Simulation summary

When a sheet of Bi2STe2 is calculated with HSE, the calculated band gap is 1.53 eV.
When C3GeSi6 in Cm, monoclinic is calculated with GFN1-xTB (tight binding), the electronic density of states near the Fermi level (within about 0.4 eV) is 0.078 states/eV per atom.
We ran GGA-PBEsol on the (001) surface of tetragonal LaC2 in I4/mmm (19.6 Å film) and found that its surface energy γ is 0.91 J/m².
We ran LDA on Ge5Si in P3m1, trigonal and found that its calculated energy gap between occupied and unoccupied states is 0.000 eV.